{"compound": "Li2LaBiSe4", "space_group": "P2/m", "method": "SOGGA", "mean electronic relative permittivity": 9.204, "long-wavelength refractive index (mean over directions)": 3.034}
{"compound": "Sn7S2Se2Te3", "space_group": "C2/m", "system": "on the lattice of Pb7S2Se2Te3", "method": "DFT (PBEsol)", "theoretical band gap [eV]": 0.00}
{"compound": "Cd3Zn2Te5", "space_group": "R3m", "system": "+3% uniaxial strain along [11-20]", "method": "hybrid DFT (HSE06)", "volume [Å³ per atom]": 33.1}
{"compound": "Rb3BAs2", "space_group": "C2/c", "system": "at 1.5 GPa", "method": "GW (G₀W₀@PBEsol)", "theoretical band gap [eV]": 2.61}
{"compound": "Na2TlNbO4", "space_group": "I-42m", "method": "r²SCAN+D3(BJ)", "lowest optical phonon at the zone centre (negative if imaginary) [cm⁻¹]": 28.07, "mean electronic relative permittivity": 3.680, "long-wavelength refractive index (mean over directions)": 1.918, "birefringence (extraordinary less ordinary index)": -0.008}
{"compound": "TaRu2Cu", "space_group": "I-4m2", "system": "on the lattice of TaRu2Pt", "method": "DFT (PBEsol)", "net magnetic moment [μB per atom]": 0.04}
{"compound": "TlAlPAs", "space_group": "P-4m2", "method": "DFT (LDA)", "remark": "doubtful: the gap is so narrow that the bands may be inverted", "hole mass (harmonic mean over directions) [m_e]": 0.055}
{"compound": "NiIr7", "space_group": "Fm-3m", "method": "hybrid DFT (HSE06)", "volume [Å³ per atom]": 13.8}
{"compound": "Sc5AlN6", "space_group": "P2/m", "method": "DFT (PBEsol)", "lowest optical phonon at the zone centre (negative if imaginary) [cm⁻¹]": 177.6}
{"compound": "Pb2SeTe", "space_group": "R-3m", "system": "-1.5% biaxial strain in the (0001) plane", "method": "GFN1-xTB (tight binding)", "remark": "without LO-TO splitting", "highest zone-center phonon frequency [cm⁻¹]": 190}
{"compound": "ScGaO3", "space_group": "R-3", "method": "hybrid DFT (HSE06)", "theoretical smallest direct gap [eV]": 6.288}
{"compound": "Ta2CrMn", "space_group": "P4/mmm", "method": "DFT (r2SCAN)", "remark": "without LO-TO splitting", "highest zone-center phonon frequency [cm⁻¹]": 312}
{"compound": "Li2HgSnSeTe3", "space_group": "Cm", "system": "+0.8% uniaxial strain along [010]", "method": "hybrid DFT (HSE06)", "lattice constant a [Å]": 8.789, "lattice constant b [Å]": 9.028, "lattice constant c [Å]": 7.631, "density [g/cm³]": 5.302, "mean distance to the nearest neighbour [Å]": 2.643, "shortest distance from Se to its first shell of neighbours [Å]": 2.529}
{"compound": "InSnSb", "space_group": "P3m1", "system": "+0.75% uniaxial strain along [0001]", "method": "DFT (PBEsol)", "remark": "without LO-TO splitting", "highest zone-center phonon frequency [cm⁻¹]": 122}
{"compound": "YBiO4", "space_group": "P2/c", "method": "DFT (r2SCAN)", "mean distance from Y to its 8 nearest neighbours [Å]": 2.371}
{"compound": "Ag2ZnSiS2TeSe", "space_group": "P1", "method": "DFT (PBEsol)", "hole mass (harmonic mean over directions) [m_e]": 0.709, "shear modulus (Hill average) [GPa]": 18.94, "Young's modulus (Hill average) [GPa]": 51.49, "highest zone-centre vibration of the computed cell [cm⁻¹]": 481.0, "energy of mixing from Ag2ZnSiS2Te2 and Ag2ZnSiS2Se2 in the C2 structure [meV/atom]": 3.056, "Poisson's ratio (Hill average)": 0.359}
{"compound": "CuHgInTe3", "space_group": "Cm", "method": "PET-OMAD-S (machine-learned potential)", "bulk modulus [GPa]": 45}
{"compound": "TiSe", "space_group": "P-6m2", "method": "hybrid DFT (HSE06)", "density of states within about 0.2 eV of the Fermi level [states/eV per atom]": 0.116}
{"compound": "Ti2GaGe3", "space_group": "Amm2", "system": "+2.4% biaxial strain in the (001) plane", "method": "hybrid DFT (HSE06)", "remark": "doubtful: the k-mesh, or the interpolation on it, may be too coarse", "density of states within about 0.2 eV of the Fermi level [states/eV per atom]": 0.255}
{"compound": "Pb2ZnS3", "space_group": "Immm", "method": "DFT (r2SCAN)", "density [g/cm³]": 6.886, "mean distance to the nearest neighbour [Å]": 2.680, "lattice constant a [Å]": 3.871, "lattice constant b [Å]": 5.854, "lattice constant c [Å]": 12.26, "mean distance from the Zn site to its 6 nearest neighbours [Å]": 2.673}
{"compound": "Cs2PtF6", "space_group": "Fm-3m", "method": "rev-vdW-DF2", "theoretical smallest direct gap [eV]": 2.807}
{"compound": "GaAl2NP2", "space_group": "Imm2", "system": "at 3 GPa", "method": "DFT (PBEsol)", "lowest optical phonon at the zone centre (negative if imaginary) [cm⁻¹]": 125.7, "mean lattice thermal conductivity at 300 K [W/(m K)]": 28.53, "mean lattice thermal conductivity at 300 K with a single isotope of each element [W/(m K)]": 29.08}
{"compound": "GaAl5N3As3", "space_group": "P3m1", "method": "DFT (r2SCAN)", "volume [Å³ per atom]": 16.0}
{"compound": "BaSrCa2O2Se2", "space_group": "P3m1", "system": "on the lattice of BaSrCa2O2S2", "method": "r²SCAN+D3(BJ)", "theoretical band gap [eV]": 3.40}